Computed values

At the r2SCAN+rVV10 level, AcCu2Si2 [I4/mmm] shows a signed spin polarisation of the current (majority +, minority −) of 0.0 %.